DFT results

Q: What does r²SCAN+rVV10 give for the reaction SiH2(NEt2)2 → C8H21N2Si* + H* (by C-H scission; SiH2(NEt2)2 = bis(diethylamino)silane) at a full inhibitor layer of butanethiol (bound by BuSH → C4H9S* + ½ H2; 5.7 per nm²), less one molecule per cell, on bare Ru(0001) (1.57 nm² cell) (remark: an unconfirmed saddle)?
A: The partial charge of the reacting Ru atom at the transition state from Bader analysis is 0.14 e, the partial charge of the reacting C atom at the transition state from Bader analysis is -0.17 e and the partial charge of the reacting H atom at the transition state from Bader analysis is -0.06 e.

Task: estimate the r²SCAN+rVV10 result for the reaction Hf(NEtMe)4 → C12H31HfN4* + H* (by C-H scission; Hf(NEtMe)4 = tetrakis(ethylmethylamido)hafnium) on amorphous RuO2 film on Ru(0001) bearing 3.8 OH/nm² (model of the native oxide on Ru) (1.57 nm² cell) (remark: a structure isn't fully relaxed; one patch of a glass that a learned potential made).
Answer: partial charge of the reacting Ru atom at the transition state from Bader analysis 1.18 e, partial charge of the reacting C atom at the transition state from Bader analysis 0.61 e and partial charge of the reacting H atom at the transition state from Bader analysis -0.07 e

Q: What does r²SCAN+rVV10 give for the reaction Ru(C6H6)(chd·H)* + H2 → Ru(chd·H)(H2)* + C6H6 (with the co-reactant's H-H bond parted) on amorphous WO3 with 4.1 OH per nm² (a model of tungsten's native oxide), carrying the product of O-H* + Ru(C6H6)(chd) → O-Ru(C6H6)(chd·H)* (1.46 nm² cell) (remark: an unconfirmed saddle; one patch of a glass that a learned potential made)?
A: The partial charge of the reacting Ru atom at the transition state from Bader analysis is 0.91 e.